Calculated properties

Calculations on a 2D slab of platinum disulphide (PtS₂) (+4.8% biaxial strain in its plane) with HSE06@PBE yield an ionization energy of 6.78 eV.

Calculations on a 2D slab of SnSSe with HSE (remark: doubtful) yield an ionization energy of 6.35 eV.

Calculations on a 2D slab of SnGeBi₄Se₄Te₄ with GGA-PBE (remark: doubtful) yield an ionization energy of 4.90 eV.

With r²SCAN, we obtain for a sheet of GeS2 (-1.5% uniaxial strain in its plane, at right angles to a shortest lattice vector) an ionization energy of 5.80 eV.

Calculations on a sheet of InCl (on the lattice of InBr) with RPBE yield an ionization energy of 5.28 eV.

With GGA-PBEsol, we obtain for a 2D slab of SnPtSe₄ (+2% biaxial strain in its plane) an ionization energy of 5.58 eV.

With r2SCAN+rVV10, we obtain for a 2D slab of tin(IV) oxide (SnO₂) an ionization energy of 8.80 eV.

Calculations on a 2D slab of KBiCl₄ with GGA-PBEsol yield an ionization energy of 7.40 eV.

Calculations on a 2D slab of magnesium diiodide (MgI₂) (+1.6% uniaxial strain in its plane, at right angles to a shortest lattice vector) with PBE+D3(BJ) yield an ionization energy of 6.35 eV.

Calculations on a 2D slab of Al₆Se₅S (+2% biaxial strain in its plane) with LAK yield an ionization energy of 6.18 eV.

With HSEsol, we obtain for a sheet of SbSBr an ionization energy of 6.28 eV.

Calculations on a 2D slab of ordered MoS₀.₅Se₁.₅ (+3% uniaxial strain along a shortest lattice vector) with vdW-DF-cx (remark: doubtful) yield an ionization energy of 5.46 eV.

With GGA-PBE, we obtain for a 2D slab of CdGeI₆ an ionization energy of 5.94 eV.

Calculations on a 2D slab of plumbous oxide (PbO) with GGA-PBE yield an ionization energy of 4.70 eV.

Calculations on a sheet of AuBr (+1.5% uniaxial strain in its plane, at right angles to a shortest lattice vector) with GGA-PBEsol yield an ionization energy of 5.27 eV.

With HSE06@PBE, we obtain for a 2D slab of MoSSe (remark: doubtful) an ionization energy of 6.13 eV.

Calculations on a 2D slab of BiSbSeTe₂ with LDA (remark: doubtful) yield an ionization energy of 5.23 eV.

Calculations on a 2D slab of gallium monotelluride (GaTe) (+0.75% biaxial strain in its plane) with HSE yield an ionization energy of 5.68 eV.

With HSE, we obtain for a 2D slab of In₂SbF (remark: doubtful) an ionization energy of 4.61 eV.

Calculations on a 2D slab of Hf₄PtS₈TeSe (+1.5% biaxial strain in its plane) with GGA-PBE yield an ionization energy of 5.26 eV.

With optB88-vdW, we obtain for a 2D slab of copper aluminium ditelluride (CuAlTe₂) (+1.5% uniaxial strain in its plane, at right angles to a shortest lattice vector) an ionization energy of 4.60 eV.

Calculations on a 2D slab of GeSb₂Se₄ with HSE06@PBE (remark: doubtful) yield an ionization energy of 5.07 eV.

With LDA, we obtain for a 2D slab of WSeTe (remark: doubtful) an ionization energy of 5.56 eV.

With HSE, we obtain for a 2D slab of GeBi₂Te₄ (remark: doubtful) an ionization energy of 5.55 eV.